First-principles data

crystal & case & functional & remark & result \\
\hline
atomically adsorbed hydrogen on bare β-Si3N4(10-10) & areal density of adsorbates: 0.76 nm⁻² & r2SCAN+rVV10 & - & shortest bond from adsorbate H to surface Si 1.47 Å \\
atomic H adsorbed on Si-terminated tetragonal MoSi2(112) precovered with 7.3 H per nm² & in-plane cell area 1.24 nm² & rev-vdW-DF2 & - & shortest bond from adsorbate H to surface Si 1.50 Å \\
hydrogen adatom on silicon (111) whose top-layer atoms each carry one fluorine atom & areal density of adsorbates: 0.87 nm⁻² & r2SCAN+rVV10 & an idealized termination; a bond of the surface opens & shortest bond from adsorbate H to surface Si 1.49 Å \\
atomic H adsorbed on Si-terminated C54-TiSi2(111) precovered with 7.3 Cl per nm² & 1.36 nm² cell & rev-vdW-DF2 & the surface itself rearranges; the layer has a lower arrangement that the search missed; may include a further rebuilding of the surface & shortest bond from adsorbate H to surface Si 1.62 Å; shortest bond from adsorbate H to surface Ti 1.89 Å \\
atomic H adsorbed on Mo(110) precovered with 10.7 Si per nm² & 1.12 nm² cell & rev-vdW-DF2 & - & shortest bond from adsorbate H to surface Si 1.50 Å \\
GeH4 adsorbate on an unpassivated Si0.5Ge0.5(100) substrate, p(2×2) buckled-dimer reconstruction & molecular adsorption, coverage 0.82 nm⁻² & r2SCAN+rVV10 & one random arrangement of the alloy & shortest bond from adsorbate H to surface Si 1.78 Å; largest change in Ge-H bond length on adsorption 0.106 Å \\